DFT results

crystalline AlCr deposited on ZrO$_2$, with 4.5 interfacial O atoms per nm²
functional: r²SCAN with HSE06 band edges
remark: a learned potential made the glass; doubtful
p-type Schottky barrier: 4.114 eV

crystalline Ni$_3$Al deposited on ZrO$_2$
functional: r²SCAN with HSE06 band edges
remark: a learned potential made the glass; doubtful
p-type Schottky barrier: 3.584 eV

Ta$_3$Os deposited on Al$_2$O$_3$
functional: r²SCAN with HSE06 band edges
remark: a learned potential made the glass; doubtful
p-type Schottky barrier: 4.44 eV

Hf$_3$Sc deposited on HfO$_2$
functional: r²SCAN with HSE06 band edges
remark: a learned potential made the glass; doubtful
p-type Schottky barrier: 4.39 eV